{"formula": "amorphous 2:1:1 indium-gallium-zinc oxide", "case": "O atom (neighbours Ga at 1.86 Å (which has 4 O), In at 2.25 Å (4 O), Zn at 2.25 Å (4 O), In at 2.29 Å (6 O); 2.45 Å from the defect) at an O vacancy (charge 0; the missing O was bonded to 1 In, 1 Ga and 1 Zn; nearest metals Ga at 1.5 Å, In at 1.7 Å, Zn at 2.0 Å, Ga at 3.1 Å and Zn at 3.5 Å), broadening width 1 eV, energies corrected to reproduce the experimental peak in ZnO", "xc": "LAK with a full core hole on r²SCAN geometries", "remark": "such values missed their lab check; a learned potential made the glass", "photon energy at which the O K-edge absorption cross section first reaches 0.25 Mb [eV]": 531.78, "centre of gravity of the oxygen K-edge X-ray absorption spectrum over 528–548 eV [eV]": 538.15, "O K-edge XAS peak position (1st of 2 peaks) [eV]": 533.6, "position of the 2nd of 2 oxygen K-edge absorption peaks [eV]": 542.3}
{"formula": "amorphous Ga-Zn oxide (Ga:Zn = 1:2)", "case": "O atom (neighbours Zn at 1.85 Å (which has 3 O), Zn at 1.94 Å (4 O), Zn at 1.99 Å (5 O), Zn at 2.48 Å (5 O)), defect-free, quenched sample 4, 1 eV broadening, energy scale calibrated to ZnO's measured peak", "xc": "r²SCAN with half a core hole", "remark": "such values missed their lab check; a learned potential made the glass", "photon energy at which the O K-edge absorption cross section first reaches 0.25 Mb [eV]": 531.37, "centre of gravity of the oxygen K-edge X-ray absorption spectrum over 528–548 eV [eV]": 538.82, "O K-edge XAS peak position (1st of 3 peaks) [eV]": 535.1, "position of the 2nd of 3 oxygen K-edge absorption peaks [eV]": 539.0, "O K-edge XAS peak energy E_peak (3rd of 3) [eV]": 542.0}
{"formula": "gallium zinc oxide (amorphous, 1 Ga per 1 Zn)", "case": "hydroxyl's O at interstitial H (charge +1)", "xc": "r²SCAN with half a core hole", "remark": "such values missed their lab check; a learned potential made the glass; some sites include a lasting rearrangement of the glass", "site-averaged O K-edge XANES onset energy (32 sites, 0.25 Mb cross-section criterion, 1 eV broadening, energy scale aligned with the measured ZnO peak) [eV]": 534.10, "lowest O K-edge XAS onset energy among 32 sites (at a cross section of 0.25 Mb, broadened by 1 eV, aligned to the experimental ZnO peak) [eV]": 533.19, "max E_onset of the O K edge (32 sites, σ_abs = 0.25 Mb, broadening 1 eV, aligned to exp. ZnO peak) [eV]": 534.73, "spread (1 s.d.) of the X-ray absorption onset at the oxygen K edge among 32 sites [eV]": 0.33, "O K-edge XAS onset energy averaged over the 6 sites coordinated by 2 Ga (at a cross section of 0.25 Mb, broadened by 1 eV, aligned to the experimental ZnO peak) [eV]": 534.19, "O K-edge absorption onset averaged over the 12 sites bonded to 1 Ga and 1 Zn (0.25 Mb threshold, 1 eV broadening, calibrated to the measured ZnO peak) [eV]": 534.16}
{"formula": "amorphous In-Ga-Zn oxide (In:Ga:Zn = 2:1:2)", "case": "O atom (neighbours Ga at 1.90 Å (which has 4 O), Zn at 1.96 Å (4 O), Zn at 2.02 Å (4 O), In at 2.42 Å (5 O)), defect-free, quenched sample 7, 1 eV broadening, energy scale calibrated to ZnO's measured peak", "xc": "r²SCAN with half a core hole", "remark": "such values missed their lab check; a learned potential made the glass", "photon energy at which the O K-edge absorption cross section first reaches 0.25 Mb [eV]": 531.95, "centre of gravity of the oxygen K-edge X-ray absorption spectrum over 528–548 eV [eV]": 538.79, "O K-edge XAS peak position (1st of 2 peaks) [eV]": 534.5, "position of the 2nd of 2 oxygen K-edge absorption peaks [eV]": 537.9}
{"formula": "indium zinc oxide (amorphous, 1 In per 2 Zn)", "case": "O atom (neighbours Zn at 1.96 Å (which has 4 O), Zn at 1.97 Å (4 O), Zn at 1.99 Å (4 O), Zn at 2.04 Å (4 O)), lower-energy rearrangement of defect-free quenched sample 2, with a broadening of 1 eV, photon energies calibrated to the peak measured for ZnO", "xc": "r²SCAN with a full core hole", "remark": "such values missed their lab check; a learned potential made the glass", "photon energy at which the O K-edge absorption cross section first reaches 0.25 Mb [eV]": 532.22, "centre of gravity of the oxygen K-edge X-ray absorption spectrum over 528–548 eV [eV]": 538.67, "O K-edge XAS peak position (1st of 2 peaks) [eV]": 534.5, "position of the 2nd of 2 oxygen K-edge absorption peaks [eV]": 539.5}
{"formula": "indium gallium oxide (amorphous, 1 In per 5 Ga)", "case": "O atom (of a hydroxyl; neighbours Ga at 1.87 Å (which has 4 O), Ga at 1.99 Å (5 O); H at 0.969 Å; 0.97 Å from the defect) at interstitial H (charge +1; as a hydroxyl; nearest metals Ga at 2.4 Å, Ga at 2.5 Å, Ga at 2.6 Å, Ga at 3.0 Å and Ga at 3.4 Å), broadening width 1 eV, energies corrected to reproduce the experimental peak in ZnO", "xc": "r²SCAN with half a core hole", "remark": "such values missed their lab check; a learned potential made the glass", "photon energy at which the O K-edge absorption cross section first reaches 0.25 Mb [eV]": 534.47, "centre of gravity of the oxygen K-edge X-ray absorption spectrum over 528–548 eV [eV]": 540.67, "O K-edge XAS peak position (1st of 3 peaks) [eV]": 537.1, "position of the 2nd of 3 oxygen K-edge absorption peaks [eV]": 541.0, "O K-edge XAS peak energy E_peak (3rd of 3) [eV]": 543.3}
{"formula": "amorphous 10:1:1 indium-gallium-zinc oxide", "case": "O atom (of a hydroxyl; neighbours In at 2.25 Å (which has 6 O), In at 2.27 Å (6 O), In at 2.28 Å (6 O); H at 0.983 Å; 0.98 Å from the defect) at interstitial H (charge +1; as a hydroxyl; nearest metals In at 2.8 Å, In at 2.9 Å, In at 2.9 Å, In at 3.0 Å and In at 3.0 Å), broadening width 1 eV, energies corrected to reproduce the experimental peak in ZnO", "xc": "r²SCAN with half a core hole", "remark": "such values missed their lab check; a learned potential made the glass; includes a lasting rearrangement of the glass", "photon energy at which the O K-edge absorption cross section first reaches 0.25 Mb [eV]": 533.30, "centre of gravity of the oxygen K-edge X-ray absorption spectrum over 528–548 eV [eV]": 540.04, "O K-edge XAS peak position (1st of 3 peaks) [eV]": 534.8, "position of the 2nd of 3 oxygen K-edge absorption peaks [eV]": 539.4, "O K-edge XAS peak energy E_peak (3rd of 3) [eV]": 543.0}
{"formula": "amorphous 2:3:1 indium-gallium-zinc oxide", "case": "O atom (neighbours Ga at 1.81 Å (which has 4 O), In at 2.14 Å (5 O), In at 2.17 Å (4 O); 3.38 Å from the defect) at an O vacancy (charge 0; the missing O was bonded to 3 In; nearest metals In at 1.8 Å, In at 2.0 Å, In at 2.5 Å, Zn at 3.4 Å and Ga at 3.5 Å), broadening width 1 eV, energies corrected to reproduce the experimental peak in ZnO", "xc": "r²SCAN with half a core hole", "remark": "such values missed their lab check; a learned potential made the glass", "photon energy at which the O K-edge absorption cross section first reaches 0.25 Mb [eV]": 531.22, "centre of gravity of the oxygen K-edge X-ray absorption spectrum over 528–548 eV [eV]": 539.09, "O K-edge XAS peak position (1st of 3 peaks) [eV]": 537.5, "position of the 2nd of 3 oxygen K-edge absorption peaks [eV]": 542.9, "O K-edge XAS peak energy E_peak (3rd of 3) [eV]": 546.8}
{"formula": "gallium zinc oxide (amorphous, 1 Ga per 5 Zn)", "case": "O atom (neighbours Ga at 1.88 Å (which has 4 O), Zn at 1.94 Å (4 O), Zn at 2.00 Å (4 O), Zn at 2.01 Å (4 O)), defect-free, melt-quenched sample 7, broadened by 1 eV, energy scale aligned to the experimental peak of ZnO", "xc": "r²SCAN with a full core hole", "remark": "such values missed their lab check; a learned potential made the glass", "photon energy at which the O K-edge absorption cross section first reaches 0.25 Mb [eV]": 532.94, "centre of gravity of the oxygen K-edge X-ray absorption spectrum over 528–548 eV [eV]": 538.67, "O K-edge NEXAFS peak energy (sole peak) [eV]": 536.7}
{"formula": "amorphous 3:1:1 indium-gallium-zinc oxide", "case": "O atom (neighbours Ga at 1.85 Å (which has 4 O), Ga at 1.88 Å (5 O), Ga at 1.99 Å (5 O)), defect-free, melt-quenched sample 7, broadened by 1 eV, energy scale aligned to the experimental peak of ZnO", "xc": "r²SCAN with half a core hole", "remark": "such values missed their lab check; a learned potential made the glass", "photon energy at which the O K-edge absorption cross section first reaches 0.25 Mb [eV]": 532.45, "centre of gravity of the oxygen K-edge X-ray absorption spectrum over 528–548 eV [eV]": 539.31, "O K-edge XAS peak position (1st of 2 peaks) [eV]": 535.2, "position of the 2nd of 2 oxygen K-edge absorption peaks [eV]": 540.9}
{"formula": "amorphous 5:1:3 indium-gallium-zinc oxide", "case": "O atom (neighbours Zn at 1.90 Å (which has 4 O), Zn at 2.01 Å (4 O), Zn at 2.03 Å (4 O), In at 2.29 Å (5 O); 3.36 Å from the defect) at an O vacancy (charge +2; the missing O was bonded to 2 In and 2 Zn; nearest metals In at 2.1 Å, Zn at 2.4 Å, In at 2.6 Å, Zn at 2.8 Å and Zn at 2.8 Å), broadening width 1 eV, energies corrected to reproduce the experimental peak in ZnO", "xc": "LAK with a full core hole on r²SCAN geometries", "remark": "such values missed their lab check; a learned potential made the glass; includes a lasting rearrangement of the glass", "photon energy at which the O K-edge absorption cross section first reaches 0.25 Mb [eV]": 531.50, "centre of gravity of the oxygen K-edge X-ray absorption spectrum over 528–548 eV [eV]": 538.46, "O K-edge XAS peak position (1st of 3 peaks) [eV]": 533.5, "position of the 2nd of 3 oxygen K-edge absorption peaks [eV]": 536.9, "O K-edge XAS peak energy E_peak (3rd of 3) [eV]": 547.0}
{"formula": "amorphous In-Ga oxide (In:Ga = 2:1)", "case": "O atom (neighbours In at 2.12 Å (which has 5 O), In at 2.20 Å (6 O), In at 2.31 Å (6 O), In at 2.33 Å (5 O)), defect-free, quenched sample 1, 1 eV broadening, energy scale calibrated to ZnO's measured peak", "xc": "r²SCAN with half a core hole", "remark": "such values missed their lab check; a learned potential made the glass", "photon energy at which the O K-edge absorption cross section first reaches 0.25 Mb [eV]": 531.41, "centre of gravity of the oxygen K-edge X-ray absorption spectrum over 528–548 eV [eV]": 538.26, "O K-edge XAS peak position (1st of 4 peaks) [eV]": 533.0, "position of the 2nd of 4 oxygen K-edge absorption peaks [eV]": 537.0, "O K-edge XAS peak energy E_peak (3rd of 4) [eV]": 539.6, "O K-edge XANES peak energy (peak 4 of 4) [eV]": 545.2}
{"formula": "amorphous In2O3", "case": "O atom (neighbours In at 2.06 Å (which has 5 O), In at 2.07 Å (5 O), In at 2.07 Å (6 O); 2.51 Å from the defect) at an O vacancy (charge 0; the missing O was bonded to 4 In; nearest metals In at 1.9 Å, In at 2.0 Å, In at 2.4 Å, In at 2.5 Å and In at 3.6 Å), 1 eV broadening, energy scale calibrated to ZnO's measured peak", "xc": "r²SCAN with half a core hole", "remark": "such values missed their lab check; a learned potential made the glass; it may ionize in a larger cell", "photon energy at which the O K-edge absorption cross section first reaches 0.25 Mb [eV]": 531.10, "centre of gravity of the oxygen K-edge X-ray absorption spectrum over 528–548 eV [eV]": 538.38, "O K-edge XAS peak position (1st of 2 peaks) [eV]": 532.7, "position of the 2nd of 2 oxygen K-edge absorption peaks [eV]": 539.7}
{"formula": "gallium zinc oxide (amorphous, 2 Ga per 1 Zn)", "case": "O atom (neighbours Ga at 1.87 Å (which has 4 O), Ga at 1.89 Å (4 O), Zn at 1.99 Å (4 O)), defect-free, melt-quenched sample 8, broadened by 1 eV, energy scale aligned to the experimental peak of ZnO", "xc": "r²SCAN with a full core hole", "remark": "such values missed their lab check; a learned potential made the glass", "photon energy at which the O K-edge absorption cross section first reaches 0.25 Mb [eV]": 532.71, "centre of gravity of the oxygen K-edge X-ray absorption spectrum over 528–548 eV [eV]": 538.50, "O K-edge XAS peak position (1st of 2 peaks) [eV]": 534.3, "position of the 2nd of 2 oxygen K-edge absorption peaks [eV]": 541.1}
{"formula": "amorphous 1:1:2 indium-gallium-zinc oxide", "case": "mean spectrum of 64 random O atoms, no defects present, broadening width 1 eV, energy scale anchored to the peak measured in ZnO", "xc": "LAK with a full core hole on r²SCAN geometries", "remark": "such values missed their lab check; a learned potential made the glass", "photon energy at which the O K-edge absorption cross section first reaches 0.25 Mb [eV]": 531.92, "centre of gravity of the oxygen K-edge X-ray absorption spectrum over 528–548 eV [eV]": 538.51, "O K-edge NEXAFS peak energy (sole peak) [eV]": 534.4}
{"formula": "amorphous 1:4:1 indium-gallium-zinc oxide", "case": "O atom (neighbours Ga at 1.91 Å (which has 5 O), Ga at 2.02 Å (4 O), In at 2.32 Å (6 O), In at 2.35 Å (6 O); 1.75 Å from the defect) at an O vacancy (charge +2; the missing O was bonded to 3 Ga; nearest metals Ga at 1.6 Å, Ga at 2.3 Å, Ga at 3.0 Å, Ga at 3.2 Å and Ga at 3.3 Å), broadening width 1 eV, energies corrected to reproduce the experimental peak in ZnO", "xc": "LAK with a full core hole on r²SCAN geometries", "remark": "such values missed their lab check; a learned potential made the glass; includes a lasting rearrangement of the glass", "photon energy at which the O K-edge absorption cross section first reaches 0.25 Mb [eV]": 531.66, "centre of gravity of the oxygen K-edge X-ray absorption spectrum over 528–548 eV [eV]": 538.57, "O K-edge XAS peak position (1st of 5 peaks) [eV]": 533.0, "position of the 2nd of 5 oxygen K-edge absorption peaks [eV]": 534.9, "O K-edge XAS peak energy E_peak (3rd of 5) [eV]": 536.9, "O K-edge XANES peak energy (peak 4 of 5) [eV]": 540.1}
{"formula": "amorphous 1:3:6 indium-gallium-zinc oxide", "case": "O atom (neighbours Zn at 1.89 Å (which has 4 O), Zn at 1.89 Å (4 O), In at 2.02 Å (5 O)), defect-free, melt-quenched sample 7, broadened by 1 eV, energy scale aligned to the experimental peak of ZnO", "xc": "LAK with a full core hole on r²SCAN geometries", "remark": "such values missed their lab check; a learned potential made the glass", "photon energy at which the O K-edge absorption cross section first reaches 0.25 Mb [eV]": 531.55, "centre of gravity of the oxygen K-edge X-ray absorption spectrum over 528–548 eV [eV]": 538.42, "O K-edge XAS peak position (1st of 2 peaks) [eV]": 536.6, "position of the 2nd of 2 oxygen K-edge absorption peaks [eV]": 540.0}
{"formula": "indium zinc oxide (amorphous, 1 In per 5 Zn)", "case": "O atom (neighbours Zn at 2.02 Å (which has 4 O), Zn at 2.03 Å (4 O), In at 2.10 Å (5 O), In at 2.23 Å (5 O)), defect-free, melt-quenched sample 4, broadened by 1 eV, energy scale aligned to the experimental peak of ZnO", "xc": "r²SCAN with a full core hole", "remark": "such values missed their lab check; a learned potential made the glass", "photon energy at which the O K-edge absorption cross section first reaches 0.25 Mb [eV]": 531.54, "centre of gravity of the oxygen K-edge X-ray absorption spectrum over 528–548 eV [eV]": 538.53, "O K-edge XAS peak position (1st of 4 peaks) [eV]": 532.9, "position of the 2nd of 4 oxygen K-edge absorption peaks [eV]": 538.5, "O K-edge XAS peak energy E_peak (3rd of 4) [eV]": 542.8, "O K-edge XANES peak energy (peak 4 of 4) [eV]": 547.3}
{"formula": "indium gallium oxide (amorphous, 3 In per 1 Ga)", "case": "O atom (of a hydroxyl; neighbours Ga at 2.11 Å (which has 6 O), In at 2.27 Å (6 O), In at 2.57 Å (6 O); H at 0.974 Å; 0.97 Å from the defect) at interstitial H (charge +1; as a hydroxyl; nearest metals Ga at 2.4 Å, In at 2.6 Å, In at 2.7 Å, In at 2.8 Å and In at 3.1 Å), broadening width 1 eV, energies corrected to reproduce the experimental peak in ZnO", "xc": "r²SCAN with half a core hole", "remark": "such values missed their lab check; a learned potential made the glass", "photon energy at which the O K-edge absorption cross section first reaches 0.25 Mb [eV]": 533.45, "centre of gravity of the oxygen K-edge X-ray absorption spectrum over 528–548 eV [eV]": 540.08, "O K-edge XAS peak position (1st of 3 peaks) [eV]": 536.8, "position of the 2nd of 3 oxygen K-edge absorption peaks [eV]": 541.5, "O K-edge XAS peak energy E_peak (3rd of 3) [eV]": 544.7}
{"formula": "amorphous 4:2:3 indium-gallium-zinc oxide", "case": "O atom (neighbours Zn at 1.91 Å (which has 4 O), Zn at 1.94 Å (4 O), In at 2.01 Å (5 O); 3.25 Å from the defect) at an O vacancy (charge +2; the missing O was bonded to 1 In, 1 Ga and 1 Zn; nearest metals Zn at 2.2 Å, In at 2.2 Å, Ga at 2.3 Å, Zn at 3.3 Å and In at 3.4 Å), broadening width 1 eV, energies corrected to reproduce the experimental peak in ZnO", "xc": "LAK with a full core hole on r²SCAN geometries", "remark": "such values missed their lab check; a learned potential made the glass", "photon energy at which the O K-edge absorption cross section first reaches 0.25 Mb [eV]": 530.91, "centre of gravity of the oxygen K-edge X-ray absorption spectrum over 528–548 eV [eV]": 538.26, "O K-edge XAS peak position (1st of 3 peaks) [eV]": 534.0, "position of the 2nd of 3 oxygen K-edge absorption peaks [eV]": 537.0, "O K-edge XAS peak energy E_peak (3rd of 3) [eV]": 539.7}
{"formula": "amorphous In-Zn oxide (In:Zn = 2:1)", "case": "O atom (neighbours Zn at 1.93 Å (which has 4 O), Zn at 2.12 Å (4 O), In at 2.12 Å (5 O), In at 2.24 Å (6 O)), defect-free, quenched sample 6, 1 eV broadening, energy scale calibrated to ZnO's measured peak", "xc": "LAK with a full core hole on r²SCAN geometries", "remark": "such values missed their lab check; a learned potential made the glass", "photon energy at which the O K-edge absorption cross section first reaches 0.25 Mb [eV]": 531.66, "centre of gravity of the oxygen K-edge X-ray absorption spectrum over 528–548 eV [eV]": 538.40, "O K-edge XAS peak position (1st of 2 peaks) [eV]": 533.8, "position of the 2nd of 2 oxygen K-edge absorption peaks [eV]": 536.8}
{"formula": "low-density non-crystalline InGaZnO4 (mass density 5.24 g/cm³)", "case": "O atom (of a hydroxyl; neighbours Zn at 2.00 Å (which has 4 O), Zn at 2.06 Å (4 O), Zn at 2.11 Å (4 O); H at 0.987 Å; 0.99 Å from the defect) at interstitial H (charge +1; as a hydroxyl; nearest metals Zn at 2.4 Å, Zn at 2.4 Å, Zn at 2.7 Å, In at 2.8 Å and Ga at 2.9 Å), broadening width 1 eV, energies corrected to reproduce the experimental peak in ZnO", "xc": "LAK with a full core hole on r²SCAN geometries", "remark": "such values missed their lab check; a learned potential made the glass; includes a lasting rearrangement of the glass", "photon energy at which the O K-edge absorption cross section first reaches 0.25 Mb [eV]": 533.48, "centre of gravity of the oxygen K-edge X-ray absorption spectrum over 528–548 eV [eV]": 539.41, "O K-edge XAS peak position (1st of 3 peaks) [eV]": 536.7, "position of the 2nd of 3 oxygen K-edge absorption peaks [eV]": 538.4, "O K-edge XAS peak energy E_peak (3rd of 3) [eV]": 539.7}
{"formula": "amorphous In-Zn oxide (In:Zn = 1:1)", "case": "O atom (neighbours Zn at 2.02 Å (which has 4 O), In at 2.12 Å (5 O), In at 2.16 Å (5 O), Zn at 2.26 Å (4 O); 1.61 Å from the defect) at an O vacancy (charge +2; the missing O was bonded to 2 In and 2 Zn; nearest metals Zn at 2.1 Å, Zn at 2.2 Å, In at 2.3 Å, In at 2.8 Å and In at 3.3 Å), 1 eV broadening, energy scale calibrated to ZnO's measured peak", "xc": "r²SCAN with half a core hole", "remark": "such values missed their lab check; a learned potential made the glass", "photon energy at which the O K-edge absorption cross section first reaches 0.25 Mb [eV]": 531.41, "centre of gravity of the oxygen K-edge X-ray absorption spectrum over 528–548 eV [eV]": 538.09, "O K-edge NEXAFS peak energy (sole peak) [eV]": 536.0}
{"formula": "amorphous In-Ga-Zn oxide (In:Ga:Zn = 4:1:1)", "case": "O atom (neighbours In at 2.15 Å (which has 6 O), In at 2.18 Å (6 O), Zn at 2.20 Å (5 O), In at 2.24 Å (6 O)), defect-free, quenched sample 6, 1 eV broadening, energy scale calibrated to ZnO's measured peak", "xc": "LAK with a full core hole on r²SCAN geometries", "remark": "such values missed their lab check; a learned potential made the glass", "photon energy at which the O K-edge absorption cross section first reaches 0.25 Mb [eV]": 531.99, "centre of gravity of the oxygen K-edge X-ray absorption spectrum over 528–548 eV [eV]": 537.86, "O K-edge XAS peak position (1st of 2 peaks) [eV]": 534.0, "position of the 2nd of 2 oxygen K-edge absorption peaks [eV]": 538.0}